Calculated properties

Compound, Symmetry, Method, Sizes of the largest moments within atomic spheres (Mn) [μB]
tetragonal Ra₂MnNbO₆, I4/mmm, HSE06, 3.35